Simulation summary

crystal & space group & theory & result & experiment \\
\hline
monoclinic LaYBiO$_2$ & C2/m & r2SCAN+rVV10 & volume per atom 21.6 Å^3/atom & - \\
orthorhombic BiOCl & Pnma & r2SCAN+rVV10 & density 7.44 g/cm^3; E$_{compound}$ − E$_{competing}$ phases 87 meV per atom; cohesive energy E$_c$ 3.65 eV per atom & BiOCl (P4/nmm): density = 7.72 g/cm³ (288 K) \\
trigonal SrCd$_2$As$_2$ & P$\bar{3}$m1 & a fit to the RPA's screening (on r2SCAN's bands) & screening parameter 1.21 Å⁻¹ & - \\
trigonal Rb$_2$Ga$_2$As$_2$O$_7$ & P$\bar{3}$m1 & r2SCAN+rVV10 & magnetic moment per atom 0.00 μ_B/atom & - \\